At the RPA@r²SCAN level, Ti2TaNi (space group P4/mmm) shows an E_form of -0.17 eV/atom.